First-principles data

r2SCAN+rVV10 gives Rb2GdScO4 (Pbcn) a formation energy per atom of -2.95 eV/atom. DFT-r2SCAN predicts that Rb2ZnSiH6 (R-3m) has a formation energy per atom of -0.21 eV/atom. r2SCAN+U gives ordered Sr0.25Ca0.75Mn2O4 (#6) a formation energy per atom of -2.45 eV/atom. DFT-r2SCAN gives LiRhSiO4 (Pnma) a formation energy per atom of -2.08 eV/atom. r2SCAN+rVV10 gives indium sesquioxide (#164) (spin-paired calculation) a formation energy per atom of -1.65 eV/atom. Experimentally, In2O3 (Ia-3) has a formation enthalpy of -221.3 kcal/mol (298 K). r2SCAN+rVV10 gives Lu4Pd3 (#139) a formation energy per atom of -0.78 eV/atom. DFT-r2SCAN gives UNbB2 (#63) a formation energy per atom of -0.38 eV/atom. DFT-r2SCAN predicts that CsLaRu4As4 (#123) has a formation energy per atom of -0.69 eV/atom.